Calculated properties

| Formula | Symmetry | System | Functional | Maximum phase-matched d_eff at 1550 nm [pm/V] | Phase-matched figure of merit d_eff²/n³ at 1550 nm [pm²/V²] | d_powder(1550 nm) [pm/V] | d_max at 1550 nm for E(2ω) ∥ E(ω) [pm/V] |
|---|---|---|---|---|---|---|---|
| rhombohedral LiNbO₂ (lithium niobite) | R3m | wavelength: 1550 | at 1550 nm, r²SCAN carried to HSE06's gap by Miller's rule | 46.32 | 72.48 | 38.84 | 56.27 |